DFT results

Zn2PN3 in Cmc21 by hybrid DFT (HSE06) -> harmonic mean of the directional hole effective masses 0.822 m_0
ReSSe in F-43m by TASK -> harmonic mean of the directional hole effective masses 0.512 m_0
Li2Nb2FeRuPb2 in P-4m2, 1 + 1 superlattice by DFT (r2SCAN) -> harmonic mean of the directional hole effective masses 0.962 m_0
LiBC in P63/mmc by DFT (PBEsol) -> harmonic mean of the directional hole effective masses 0.601 m_0
AgCuAlGaSe2Te2 in C2, 1 + 1 superlattice by DFT (PBEsol) -> harmonic mean of the directional hole effective masses 0.173 m_0
ScHBr2 in P63/mmc by r²SCAN+D3(BJ) -> harmonic mean of the directional hole effective masses 1.467 m_0
SrCaGe2O6 in Pmma, 2 + 2 superlattice by HISS -> harmonic mean of the directional hole effective masses 0.928 m_0, modulus of rigidity (Hill average) 143.7 GPa, isotropic Young's modulus in the Voigt–Reuss–Hill (VRH) scheme 353.9 GPa, isotropic Poisson ratio (VRH) 0.231, longitudinal wave velocity of the polycrystalline aggregate 8.387 km s⁻¹, speed of sound (shear waves, polycrystal) 4.958 km s⁻¹
Mg4S2SeTe in P-4m2 by GLLB-SC -> harmonic mean of the directional hole effective masses 0.695 m_0